gaseous Zr(CH2tBu)Cl3, name: trichloro(neopentyl)zirconium by G0W0@ωB97X-D3(BJ)//ωB97X-D3(BJ) (remark: not checked against measurements) → E_B of occupied level 7 (numbered from the HOMO, degenerate levels grouped) 13.3 eV, E_B of occupied level 8 (numbered from the HOMO, degenerate levels grouped) 13.3 eV, E_B of occupied level 9 (numbered from the HOMO, degenerate levels grouped) 14.1 eV, E_B of occupied level 10 (numbered from the HOMO, degenerate levels grouped) 14.5 eV, E_B of occupied level 11 (numbered from the HOMO, degenerate levels grouped) 15.4 eV, E_B of occupied level 12 (numbered from the HOMO, degenerate levels grouped) 15.8 eV
initially bare hexagonal La2O3(0001), after replacing 0.8 O per nm² by 2 Cl each, 1.20 nm² cell by r2SCAN+rVV10 → broken backbonds per supercell 0
a-GaZnO (Ga:Zn = 2:1), O atom (neighbours Ga at 1.82 Å (which has 4 O), Ga at 1.91 Å (4 O), Ga at 1.92 Å (4 O); 1.72 Å from the defect) at an O vacancy (charge +2; the missing O was bonded to 2 Ga and 1 Zn; nearest metals Ga at 1.8 Å, Zn at 2.3 Å, Ga at 2.4 Å, Ga at 3.1 Å and Ga at 3.1 Å) by r2SCAN with a full core hole (remark: such values missed their lab check; a learned potential made the glass) → chemical shift of the O K absorption edge onset vs. the same atom with the defect absent 0.33 eV, ΔE_centroid (O K-edge XAS, relative to the same atom without the defect) 0.07 eV
monoclinic HfO2(-111) hydroxylated to 2.3 bridged and 2.3 terminal OH groups/nm², C atom (in C16H41HfN4; bonded to 2 H, N and C; C-N 1.47 Å, C-C 1.52 Å; one of 5 alike) of reacted Hf(NEt2)4 (turned into C16H41HfN4 (with H from the slab, on O)), coverage 0.57 per nm² by r2SCAN+rVV10 (remark: other products may be lower) → carbon–hydrogen bond length 1.10 Å, vertical position with respect to the top non-H surface atom prior to adsorption 4.0 Å
a-InGaO (In:Ga = 1:2), O atom (bonded to 3 Ga; 2.64 Å from the defect) at an O vacancy (charge +2; the missing O was bonded to 2 Ga; nearest metals Ga at 2.2 Å, Ga at 2.7 Å, Ga at 2.9 Å, In at 3.4 Å and In at 3.5 Å) by r2SCAN meta-GGA (remark: not checked against measurements; a learned potential made the glass; without the cell's charged background, about 0.2 eV higher per unit of positive charge; with the core hole its sign may differ) → initial-state O 1s core-level shift (CLS) from the mean O binding energy in the defect-free film 0.15 eV, defect-induced initial-state shift in the O 1s binding energy of the same atom 0.34 eV
ZrN in #225, V_N–B complex, B next to 6 Zr, including the vacancy's formation, B taken from B2H6 with release of H2, removed N referred to the pure element by r2SCAN meta-GGA (remark: not checked against measurements) → dissolution energy neglecting zero-point vibrations 2.35 eV, dissolution energy including zero-point vibrational energy 2.03 eV
amorphous In-Ga-Zn-O (In:Ga:Zn = 4:1:1), O atom (bonded to 2 In and 1 Ga; 3.36 Å from the defect) at interstitial H (charge +1; as a hydroxyl; nearest metals Zn at 2.4 Å, Ga at 2.5 Å, In at 2.6 Å, In at 2.8 Å and In at 2.9 Å) by r2SCAN meta-GGA (remark: not checked against measurements; a learned potential made the glass; without the cell's charged background, about 0.2 eV higher per unit of positive charge; with the core hole its sign may differ) → initial-state O 1s core-level shift (CLS) from the mean O binding energy in the defect-free film 0.19 eV, defect-induced initial-state shift in the O 1s binding energy of the same atom -0.04 eV
ZnInGaO4 in R3m, As on Zn's site, ordered model, charge +3, no free-carrier scattering, averaged over directions by r2SCAN + T-matrix and Boltzmann transport (remark: this method missed its lab check on dopants that give free carriers; the defect's scattering is probably a little low; the real, disordered material conducts heat much less well) → defect density threshold for 50% suppression of κ_ph at T = 300 K 3.7e+20 cm^-3
V substituting for Ta in amorphous Ni50Ta50, mean over sites by r2SCAN meta-GGA (remark: a learned potential made the glass) → Bader charge of V 0.68 e, atoms-in-molecules (AIM) volume of V 11.4 Å3, local magnetic moment of V 1.10 Bohr magnetons, nearest-neighbor distance of V 2.43 Å
lone Ag adatom at a square-microfaceted A step on Zn(0001) by RPBE (remark: the same calculation in r2SCAN+rVV10 missed its lab check on barriers) → hop barrier on the terrace at the top of the step 0.030 eV, E_a for hopping along the step foot 0.212 eV, step-descent barrier by hopping, from the upper step edge 0.001 eV, Ehrlich–Schwoebel barrier for hopping (step-descent saddle energy minus terrace saddle energy) -0.110 eV, E_a for step descent by exchange (initial state at the upper step edge) 0.020 eV, Ehrlich–Schwoebel barrier for exchange (step-descent saddle energy minus terrace saddle energy) -0.092 eV
gaseous SiF4(NHMe2), name: (dimethylamine)tetrafluorosilicon by binary-encounter-Bethe (BEB) theory on G0W0 levels//ωB97X-D3(BJ) (remark: not checked against measurements) → Maxwellian-averaged ionization rate coefficient at an electron temperature of 2 eV 6.1e-17 m³/s, Maxwellian-averaged ionization rate coefficient at an electron temperature of 3 eV 8.9e-16 m³/s, Maxwellian-averaged ionization rate coefficient at an electron temperature of 5 eV 9.3e-15 m³/s, Maxwellian-averaged ionization rate coefficient at an electron temperature of 10 eV 6.9e-14 m³/s
the gas-phase ligand exchange MoOCl4 + Al(N(CH3)2)3 → MoO(N(CH3)2)Cl3 + Al(N(CH3)2)2Cl by transition-state theory with Eckart tunneling on r2SCAN-D4//ωB97X-D3(BJ) (ωB97X-V for some structures) (remark: not checked against measurements; in ωB97M-V at 300 °C it's limited by collisions, so only an upper bound; overstated, as the saddle lies below the reactants) → log10 k at 100 °C (high-pressure limit, k in cm³ molecule⁻¹ s⁻¹) -9.7, log10 k at 200 °C (high-pressure limit, k in cm³ molecule⁻¹ s⁻¹) -9.6, log10 k at 300 °C (high-pressure limit, k in cm³ molecule⁻¹ s⁻¹) -9.6, log10 k at 400 °C (high-pressure limit, k in cm³ molecule⁻¹ s⁻¹) -9.7
Al7BN8 in Cm, Ba on Al's site, an ordered alloy, on the 4b site with 4 N neighbours at a mean 1.90 Å, with the pure elements as reservoirs by HSE06 hybrid DFT (remark: not checked against measurements) → formation energy at the VBM for charge state +2 3.95 eV
HfZrO4 in #7, (Ga_Hf + N_O) complex, polar orthorhombic phase, Hf and Zr in alternate (001) planes, charge +1, spin 1/2, on the O site with 2 Hf and 1 Zr at a mean 2.11 Å, about C1 symmetry, nucleus: Ga with 4 O at 1.86 to 2.15 Å and 1 N at 1.92 Å, part of the defect, 1.92 Å from the atom with the most spin by DD-PBE0 on HSE06 geometries (remark: the isotropic part lacks core polarization) → isotropic hyperfine parameter a(⁶⁹Ga) -156 MHz, Ga-69 dipolar hyperfine constant A_dip (A∥ = A_iso + 2A_dip) 3.06 MHz
lattice diffusion of Mn in Rh by DFT (PBEsol) (remark: the same calculation in r2SCAN missed its lab check) → energy of substitutional Mn above the most favourable Mn configuration there 0.00 eV, energy of the Mn_Rh–v_Rh pair above the most favourable Mn configuration there 2.03 eV
4H-SiC (P63mc) with Be on 2.78% of the C sites (1.3×10²¹ cm⁻³), periodic array of neutral dopants, site beside 4 Si (quasi-cubic), at the undoped r2SCAN lattice, site symmetry 3m, no spin-orbit coupling by LAK on r2SCAN geometries (remark: not checked against measurements; another form is close in energy, and other methods may prefer it; the valence band edge is ill-defined) → calculated ε̄_p(maj) − E_V of the in-gap Be p level, majority spin 0.60 eV, calculated bottom of the Be p in-gap level in the majority-spin channel, referenced to the valence band maximum 0.12 eV, calculated top of the spin-majority Be p states within the gap relative to the valence band maximum 0.76 eV, occupancy f of the majority-spin gap level with Be p character 100 %, Be-projected weight of the majority-spin Be p level within the bandgap 28 %